reaction PhEt* + O* → cyclo[C(CHCH3)CHCHCHCHCH]* + OH* on Mo(321), PhEt: ethylbenzene by RPBE//rev-vdW-DF2 → Ea relative to separately adsorbed reactants 1.26 eV
Zn(C2H5)* + H* → Zn* + C2H6* on the Ru(0001) surface by RPBE//rev-vdW-DF2 → Ea relative to separately adsorbed reactants 1.58 eV